Simulation summary

## Ba2ZnBi2 (space group Ibam), La replacing Ba (La_Ba)
DD-RSH-CAM results
ε(+/0) − Ev: 0.56 eV
Ec − ε(+/0): 0.02 eV